DFT results

| Compound | Theory | Remark | Result |
|---|---|---|---|
| Na(110) coating on LiAlO2(100) | r²SCAN+rVV10 | - | equilibrium interface separation deq 1.80 angstrom |
| Al(111) coating on LiCl(001) | r²SCAN+rVV10 | - | equilibrium interface separation deq 3.53 angstrom |
| Pd(110)/single-layer GeSe contact | r²SCAN+rVV10 | the sheet didn't stay whole | interfacial separation d_int 0.962 angstrom; vacuum level shift on adding the 2D layer -0.032 eV |
| Pb(111) on SiO2(0001) (quartz structure) | r²SCAN+rVV10 | - | equilibrium interface separation deq 3.40 angstrom |